Computed values

Calculations on an O atom (bonded to 1 In and 3 Zn; 2.96 Å from the defect) at an O vacancy holding one H (charge +1; as H on metal; the missing O was bonded to 1 In, 1 Ga and 2 Zn; nearest metals Ga at 1.7 Å, In at 2.2 Å, Zn at 2.9 Å, Zn at 3.0 Å and Zn at 3.0 Å) in amorphous mixed oxide of indium, gallium and zinc in the atomic proportions 3:1:2 with LAK on r²SCAN geometries (remark: such values missed their lab check; a learned potential made the glass; includes a lasting rearrangement of the glass) yield a quadrupole coupling C_Q of ¹⁷O of 3.21 MHz.
With HSE06 on r²SCAN geometries, we obtain for an O atom (bonded to 3 In and 1 Zn; 3.42 Å from the defect) at an O vacancy holding one H (charge -1; as H on metal; the missing O was bonded to 2 Ga and 1 Zn; nearest metals Ga at 1.6 Å, Zn at 1.6 Å, Ga at 1.9 Å, Zn at 3.6 Å and Ga at 3.8 Å) in amorphous InGaZnO4 (remark: such values missed their lab check; a learned potential made the glass; metals trap two of the electrons, and in HSE06 such forms are almost never as stable as charge +1; includes a lasting rearrangement of the glass) a quadrupole coupling C_Q of ¹⁷O of -2.19 MHz.
With LAK on r²SCAN geometries, we obtain for an O atom (neighbours Ga at 1.96 Å (which has 4 O), Zn at 2.01 Å (4 O), In at 2.05 Å (4 O); 1.81 Å from the defect) at an O vacancy (charge +2; the missing O was bonded to 3 In and 1 Ga; nearest metals Ga at 1.6 Å, In at 2.1 Å, In at 2.5 Å, In at 2.8 Å and In at 3.3 Å) in amorphous mixed oxide of indium, gallium and zinc in the atomic proportions 4:1:1 (remark: such values missed their lab check; a learned potential made the glass) a quadrupole coupling C_Q of ¹⁷O of 4.07 MHz and a field-gradient asymmetry η of 0.64.
Calculations on an O atom (bonded to 2 In and 1 Zn at 1.93 to 2.12 Å) in amorphous mixed oxide of indium, gallium and zinc in the atomic proportions 4:2:3 (defect-free, quenched sample 4) with LAK on r²SCAN geometries (remark: such values missed their lab check; a learned potential made the glass; the sign means little, as η is near 1) yield a quadrupole coupling C_Q of ¹⁷O of 3.11 MHz.
With LAK on r²SCAN geometries, we obtain for an O atom (bonded to 2 In and 2 Ga; 3.03 Å from the defect) at interstitial H (charge +1; as a hydroxyl; nearest metals In at 2.7 Å, In at 2.8 Å, In at 2.9 Å, In at 2.9 Å and In at 3.0 Å) in amorphous mixed oxide of indium, gallium and zinc in the atomic proportions 2:3:1 (remark: such values missed their lab check; a learned potential made the glass) a quadrupole coupling C_Q of ¹⁷O of 3.99 MHz.
Calculations on an O atom (bonded to 2 Ga and 1 Zn; to 2 Ga without the defect; 3.07 Å from the defect) at interstitial H (charge -1; as H on metal; nearest metals Zn at 1.6 Å, Ga at 2.6 Å, Zn at 2.6 Å, Zn at 3.0 Å and Ga at 3.1 Å) in amorphous Ga-Zn mixed oxide with a molar Ga-to-Zn ratio of 1:1 with LAK on r²SCAN geometries (remark: such values missed their lab check; a learned potential made the glass; usually not the lowest form at this charge; the sign means little, as η is near 1) yield a quadrupole coupling C_Q of ¹⁷O of 4.60 MHz.
With LAK on r²SCAN geometries, we obtain for an O atom (bonded to 2 Ga and 1 Zn; 3.96 Å from the defect) at an O vacancy (charge 0; the missing O was bonded to 1 In and 2 Ga; nearest metals In at 1.6 Å, Ga at 1.7 Å, Ga at 2.1 Å, Ga at 3.5 Å and Ga at 3.7 Å) in amorphous In-Ga-Zn oxide (In:Ga:Zn = 1:2:1) (remark: such values missed their lab check; a learned potential made the glass) a quadrupole coupling C_Q of ¹⁷O of 2.95 MHz.
With r2SCAN, we obtain for an O atom (bonded to 2 Ga and 1 Zn; to 2 Ga and 2 Zn without the defect; 3.36 Å from the defect) at an O vacancy (charge +2; the missing O was bonded to 1 In and 3 Zn; nearest metals Zn at 2.2 Å, In at 2.4 Å, Zn at 2.8 Å, Ga at 3.0 Å and Zn at 3.0 Å) in amorphous In-Ga-Zn oxide (In:Ga:Zn = 1:3:6) (remark: such values missed their lab check; a learned potential made the glass) a quadrupole coupling C_Q of ¹⁷O of 4.68 MHz and a field-gradient asymmetry η of 0.77.
With HSE06 on r²SCAN geometries, we obtain for an O atom (bonded to 3 In; 3.12 Å from the defect) at an O vacancy (charge +2; the missing O was bonded to 4 In; nearest metals In at 2.2 Å, In at 2.3 Å, In at 2.3 Å, In at 2.7 Å and In at 3.6 Å) in amorphous In2O3 (remark: such values missed their lab check; a learned potential made the glass; includes a lasting rearrangement of the glass) a quadrupole coupling C_Q of ¹⁷O of 4.83 MHz.
With r2SCAN, we obtain for an O atom (bonded to 3 Ga; 2.69 Å from the defect) at an O vacancy holding one H (charge -1; as H on metal; the missing O was bonded to 3 Ga; nearest metals Ga at 1.3 Å, Ga at 1.8 Å, Ga at 2.5 Å, Ga at 3.0 Å and Ga at 3.1 Å) in amorphous Ga2O3 (remark: such values missed their lab check; a learned potential made the glass; metals trap two of the electrons, and in HSE06 such forms are almost never as stable as charge +1) a quadrupole coupling C_Q of ¹⁷O of 5.95 MHz and a field-gradient asymmetry η of 0.45.
With r2SCAN, we obtain for an O atom (bonded to 1 In and 3 Zn at 1.98 to 2.05 Å) in amorphous mixed oxide of indium, gallium and zinc in the atomic proportions 1:1:4 (defect-free, quenched sample 3) (remark: such values missed their lab check; a learned potential made the glass) a quadrupole coupling C_Q of ¹⁷O of 1.95 MHz and a field-gradient asymmetry η of 0.49.
Calculations on an O atom (bonded to 2 In and 1 Zn; 3.01 Å from the defect) at an O vacancy (charge 0; the missing O was bonded to 2 In and 1 Zn; nearest metals In at 1.7 Å, Zn at 2.0 Å, In at 2.2 Å, In at 3.1 Å and Zn at 3.8 Å) in amorphous In-Zn mixed oxide with a molar In-to-Zn ratio of 1:1 with HSE06 on r²SCAN geometries (remark: such values missed their lab check; a learned potential made the glass; the sign means little, as η is near 1) yield a quadrupole coupling C_Q of ¹⁷O of -4.74 MHz.
With LAK on r²SCAN geometries, we obtain for an O atom (neighbours Zn at 1.98 Å (which has 4 O), Zn at 1.99 Å (4 O), Zn at 2.06 Å (3 O), In at 2.10 Å (5 O); 2.74 Å from the defect) at an O vacancy (charge 0; the missing O was bonded to 2 In and 2 Zn; nearest metals Zn at 1.6 Å, Zn at 1.8 Å, In at 1.9 Å, In at 2.8 Å and Zn at 2.9 Å) in amorphous In-Zn mixed oxide with a molar In-to-Zn ratio of 1:3 (remark: such values missed their lab check; a learned potential made the glass; the sign means little, as η is near 1) a quadrupole coupling C_Q of ¹⁷O of 0.77 MHz and a field-gradient asymmetry η of 0.90.
With LAK on r²SCAN geometries, we obtain for an O atom (bonded to 3 In and 1 Zn; 3.42 Å from the defect) at an O vacancy (charge 0; the missing O was bonded to 3 In; nearest metals In at 1.5 Å, In at 1.9 Å, In at 2.6 Å, In at 3.0 Å and In at 3.5 Å) in amorphous mixed oxide of indium, gallium and zinc in the atomic proportions 10:1:1 (remark: such values missed their lab check; a learned potential made the glass) a quadrupole coupling C_Q of ¹⁷O of 2.20 MHz.
Calculations on an O atom (bonded to 2 Ga and 1 Zn; 2.43 Å from the defect) at an O vacancy (charge +2; the missing O was bonded to 2 In, 1 Ga and 1 Zn; nearest metals Ga at 2.1 Å, In at 2.3 Å, Zn at 2.5 Å, In at 2.7 Å and Ga at 3.6 Å) in amorphous mixed oxide of indium, gallium and zinc in the atomic proportions 1:3:2 with HSE06 on r²SCAN geometries (remark: such values missed their lab check; a learned potential made the glass; includes a lasting rearrangement of the glass) yield a quadrupole coupling C_Q of ¹⁷O of 5.16 MHz.
With r²SCAN with semicore states, we obtain for an O atom (bonded to 2 In and 2 Zn at 2.03 to 2.25 Å) in amorphous mixed oxide of indium, gallium and zinc in the atomic proportions 2:1:1 (defect-free, quenched sample 4) (remark: such values missed their lab check; a learned potential made the glass) a quadrupole coupling C_Q of ¹⁷O of 3.03 MHz.